Calculated properties

When the CaTiO<sub>3</sub>(001) (orthorhombic perovskite type)/Au(111) interface is calculated with r2SCAN+rVV10 (remark: this method failed a lab check: a work of adhesion's change between two substrates), the W<sub>sep</sub> is 0.72 J/m^2, the work of adhesion (limited to the metal's work of cohesion) is 0.72 J/m^2 and the contact angle θ is 114 deg.
We ran r2SCAN+rVV10 with HSE06 band edges on Cu<sub>3</sub>Au(111) on top of AlGaN<sub>2</sub>(010) [wurtzite (10-10)] (remark: this method failed a lab check: a barrier's change between two metals on one substrate) and found that its Schottky barrier height for electrons is 2.25 eV and its Schottky barrier height for holes is 2.14 eV.
We ran r2SCAN+rVV10 on a film of BaZrO<sub>3</sub>(100) on TiC(100) (remark: this method missed its lab check) and found that its high-frequency relative permittivity ε<sub>∞</sub> of the film normal to the interface is 4.51.
We ran r2SCAN with HSE06 band edges on a C<sub>49</sub>-TiSi<sub>2</sub>/Si(110) Schottky junction, with interfacial Sn (remark: this method failed its lab check) and found that its Schottky barrier height for electrons is 0.30 eV and its Schottky barrier height for holes is 0.81 eV.
We ran r2SCAN meta-GGA on Te in place of N at the interface of Pt(311) on GaN(10-10) (2.02×10¹⁴ per cm²) (remark: a lone dopant may differ; an idealized interface; this method failed its lab check on Si and Ge) and found that its E(N site, bulk GaN) − E(main interface site) is 5.25 eV, its substitutional impurity energy on the nitrogen site in the sixth atomic plane of GaN, referenced to the principal interface site is 4.78 eV, its ΔE vs. main interface site (N site, 3rd atomic layer of GaN) is 2.71 eV, its E(N site, 1st atomic layer of GaN) − E(main interface site) is 0.58 eV and its ΔE(X_N, interface) vs. main interface site is 0.00 eV.
We ran r2SCAN+rVV10 with HSE06 band edges on the TiO2-terminated SrTiO<sub>3</sub>(001) (cubic perovskite type)/Tl(0001) interface and found that its Schottky barrier height for electrons is 0.17 eV.
We ran a dielectric-dependent hybrid + spin-orbit coupling on a PbZrO<sub>3</sub>/Ca<sub>0.5</sub>Ba<sub>0.5</sub>SnO<sub>3</sub> heterostructure (substrate: PbZrO<sub>3</sub>(001)) and found that its valence-band edge of PbZrO3 above that of Ca0.5Ba0.5SnO3 is 1.320 eV, its computed energy gap of PbZrO<sub>3</sub> is 3.495 eV and its computed energy gap of Ca0.5Ba0.5SnO3 is 3.672 eV.
When Pm-3m MgAu(110) on P63mc AlN(10-10) is calculated with r2SCAN+rVV10 with HSE06 band edges (remark: this method failed a lab check: a barrier's change between two metals on one substrate), the Schottky barrier height for electrons is 3.05 eV and the Schottky barrier height for holes is 2.59 eV.
When a film of a-Sr<sub>0.9</sub>Lu<sub>0.1</sub>O<sub>1.05</sub> on 4H-SiC is calculated with r2SCAN with hybrid band edges (remark: a learned potential made the glass), the valence-band edge of 4H-SiC above that of Sr<sub>0.9</sub>Lu<sub>0.1</sub>O<sub>1.05</sub> is 1.84 eV.
When a CdS/ZnS<sub>0.25</sub>Se<sub>0.0625</sub>Te<sub>0.6875</sub> heterostructure (substrate: InP(110)) is calculated with HSE06 + spin-orbit coupling, the conduction-band edge of ZnS<sub>0.25</sub>Se<sub>0.0625</sub>Te<sub>0.6875</sub> above that of CdS is 0.861 eV, the valence-band edge of CdS above that of ZnS<sub>0.25</sub>Se<sub>0.0625</sub>Te<sub>0.6875</sub> is -1.125 eV, the computed energy gap of CdS is 2.087 eV and the computed energy gap of ZnS<sub>0.25</sub>Se<sub>0.0625</sub>Te<sub>0.6875</sub> is 1.823 eV.
When a film of Zr(0001) on MgAl<sub>2</sub>Se<sub>4</sub>(0001) is calculated with r2SCAN+rVV10 (remark: this method failed a lab check: work of separation), the W<sub>sep</sub> is 0.70 J/m^2.
When Na on AlP(001) is calculated with r2SCAN with HSE06 band edges (remark: this method failed a lab check: a barrier's change between two contacts on one III–V crystal; this method failed a lab check: a barrier's change between two nitrides or other such compounds on Si or Ge), the Schottky barrier height for electrons is 0.83 eV and the Schottky barrier height for holes is 1.43 eV.
When CuAu(101) on PbF2(111) (fluorite structure) is calculated with r2SCAN+rVV10 with HSE06 band edges, the Schottky barrier height for electrons is 2.51 eV.
When Ca-doped Au is calculated with r2SCAN meta-GGA, the d(SFE)/dc is -2.310 mJ/m² per at.%, the stacking fault energy of the pure metal is 32.428 mJ/m² and the solute-induced volume change ΔV per solute atom is 7.262 Å³.
When a film of LiZn(100) on CdTe(100) is calculated with r2SCAN+rVV10, the shortest nearest-neighbour distance across the interface is 2.65 Å and the interface dipole potential is -0.99 eV.
When a film of a-Ti<sub>0.8</sub>Ca<sub>0.2</sub>O<sub>1.8</sub> on GaN is calculated with r2SCAN with hybrid band edges (remark: a learned potential made the glass; this method failed a lab check: barrier for electrons), the conduction-band edge of Ti<sub>0.8</sub>Ca<sub>0.2</sub>O<sub>1.8</sub> above that of GaN is 0.837 eV.
We ran r2SCAN with HSE06 band edges on crystalline Hf on amorphous HfO2 with 7 O/nm² between them (remark: a learned potential made the glass; doubtful) and found that its Schottky barrier height for holes is 4.325 eV.
We ran r2SCAN+rVV10 on a film of Pt(111) on SnSe(100) [Pnma] (remark: this method failed a lab check: work of separation) and found that its W<sub>sep</sub> is 1.58 J/m^2.
When a Ga<sub>0.8125</sub>In<sub>0.1875</sub>Sb/Al<sub>0.0625</sub>In<sub>0.9375</sub>As heterostructure (substrate: GaSb(001)) is calculated with HSE06 + spin-orbit coupling, the conduction-band edge of Al0.0625In0.9375As above that of Ga0.8125In0.1875Sb is -0.713 eV, the valence-band edge of Ga0.8125In0.1875Sb above that of Al0.0625In0.9375As is 0.647 eV, the computed energy gap of Ga0.8125In0.1875Sb is 0.425 eV and the computed energy gap of Al0.0625In0.9375As is 0.359 eV.
When the ZnSnP<sub>2</sub>(110)/Si<sub>3</sub>Ge(112) [diamond structure (110)] heterointerface, coincidence cell 3 is calculated with HSE06 hybrid DFT (remark: not checked against measurements), the valence-band edge of ZnSnP<sub>2</sub> above that of Si<sub>3</sub>Ge is -0.43 eV and the conduction-band edge of ZnSnP<sub>2</sub> above that of Si<sub>3</sub>Ge is 0.45 eV.
We ran r2SCAN+rVV10 on a film of Nb<sub>5</sub>Ge<sub>3</sub>(110) on Nb<sub>3</sub>Au(110) and found that its W<sub>sep</sub> is 4.93 J/m^2, its shortest nearest-neighbour distance across the interface is 2.61 Å and its work function difference (Nb<sub>5</sub>Ge<sub>3</sub> minus Nb<sub>3</sub>Au) is -0.38 eV.
When the ZrSiO<sub>4</sub>(100) (zircon type)/In(101) interface is calculated with r2SCAN+rVV10, the interfacial separation is 2.29 Å.
When PtSi on c-BN(110) is calculated with r2SCAN with HSE06 band edges (remark: this method failed its lab check), the Schottky barrier height for electrons is 2.49 eV and the Schottky barrier height for holes is 3.30 eV.
We ran r2SCAN+rVV10 on a film of AlGaAs<sub>2</sub>(100) [zincblende (110)] on CuAlSe<sub>2</sub>(110) and found that its W<sub>sep</sub> is 1.55 J/m^2, its shortest nearest-neighbour distance across the interface is 2.33 Å and its interface dipole potential is -0.05 eV.
We ran r2SCAN+rVV10 on P6/mmm VB2(10-11) on Pmmn RuB2(100) and found that its W<sub>sep</sub> is 3.77 J/m^2, its shortest nearest-neighbour distance across the interface is 1.75 Å and its work function difference (VB<sub>2</sub> minus RuB<sub>2</sub>) is -0.38 eV.
We ran r2SCAN meta-GGA on Se in place of Ge or Si at the interface of C49-TiSi2(010) on Si0.5Ge0.5(001) (1.62×10¹⁴ per cm²) (remark: a lone dopant may differ; an idealized interface; this method failed its lab check) and found that its E(Si site, bulk Si<sub>0.5</sub>Ge<sub>0.5</sub>) − E(main interface site) is 3.00 eV, its E(Ge site, bulk Si<sub>0.5</sub>Ge<sub>0.5</sub>) − E(main interface site) is 2.86 eV, its substitutional impurity energy on the silicon site in the sixth atomic plane of Si<sub>0.5</sub>Ge<sub>0.5</sub>, referenced to the principal interface site is 2.88 eV, its ΔE vs. main interface site (Si site, 3rd atomic layer of Si<sub>0.5</sub>Ge<sub>0.5</sub>) is 1.85 eV, its E(Si site, 1st atomic layer of Si<sub>0.5</sub>Ge<sub>0.5</sub>) − E(main interface site) is 1.12 eV and its energy difference between the substitutional Si site in the first atomic layer of C49-TiSi<sub>2</sub> and the main interface site (former minus latter) is 0.00 eV.
When a film of Hf(0001) on SrMnO<sub>3</sub>(111) is calculated with r2SCAN+rVV10, the shortest nearest-neighbour distance across the interface is 1.89 Å and the interface dipole potential is 1.03 eV.
When YGa2 on O-terminated diamond(110) is calculated with r2SCAN with HSE06 band edges (remark: this method failed its lab check), the Schottky barrier height for electrons is 4.06 eV and the Schottky barrier height for holes is 1.23 eV.
When crystalline TiWN2 on amorphous ZrO2 with 4.5 O/nm² between them is calculated with r2SCAN meta-GGA (remark: a learned potential made the glass), the workfunction of the detached gate metal is 6.071 eV.
When a film of ScAlN<sub>2</sub>(010) on NiSi(001) is calculated with r2SCAN+rVV10 (remark: carriers leaked into the film; an idealized interface; this method failed its lab check), the inverse interfacial capacitance density at fixed ionic positions is -0.2 m²/F and the added EOT (electronic response only) is -0.1 Å.
We ran r2SCAN+rVV10 with HSE06 band edges on the RuAs<sub>2</sub>(010)/BiAlO<sub>3</sub>(11-20) heterointerface and found that its valence-band edge of RuAs<sub>2</sub> above that of BiAlO<sub>3</sub> is 1.49 eV.
We ran r2SCAN+rVV10 with HSE06 band edges on the CsPbF<sub>3</sub>(110)/GaBO<sub>3</sub>(10-14) heterointerface and found that its valence-band edge of CsPbF<sub>3</sub> above that of GaBO<sub>3</sub> is 2.63 eV.